DFT results

At the HSE06 level, C on N's site next to O on N's site in wurtzite AlN in P63mc (charge +1, spin 1/2, about C1 symmetry, nucleus: Al with 3 N at 1.88 to 1.90 Å and 1 C at 1.95 Å, 1.95 Å from the atom with the most spin) (remark: the isotropic part lacks core polarization) shows a ²⁷Al Fermi contact coupling A_iso of -23.6 MHz and a ²⁷Al anisotropic hyperfine constant b (A∥ = a + 2b) of 1.66 MHz.